PBE+D3 run on Ga3PAsSb [Imm2, no. 44] finished: theoretical min. direct gap = 0.437 eV